anatase TiO$_{2}$, Ti vacancy ($\mathrm{V_{Ti}}$), charge -1, spin 1/2, about Cs symmetry, nucleus: Ti with 6 O at 1.85 to 2.04 Å, 2.04 Å from the atom with the most spin / r2SCAN on HSE06 geometries (remark: this charge is never the stable one; the state is in doubt; in a test radical the isotropic part was over 25% off the all-electron value) / isotropic ⁴⁷Ti hyperfine coupling a: 4.27 MHz / axial ⁴⁷Ti hyperfine coupling b (A∥ = a + 2b): 0.47 MHz